According to r²SCAN+rVV10, Ba6RhO2 in P-1 has a first-neighbor distance r(Ba–O) of 2.47 angstrom and a first-neighbor distance r(Ba–Rh) of 2.89 angstrom.

At the r2SCAN level, Ti4TaRh5 in No. 123 shows a first-neighbor distance r(Ti–Rh) of 2.62 angstrom and a first-neighbor distance r(Ta–Rh) of 2.84 angstrom.